Formula & Symmetry & Case & Theory & Result \\
\hline
Hf2Ti4SiGeO16 & Immm & - & r2SCAN meta-GGA & electron band mass 1.52 mₑ \\
B1 AgF & - & (001) face, 12.2 Å thick film & rev-vdW-DF2 & electron work function 5.74 eV \\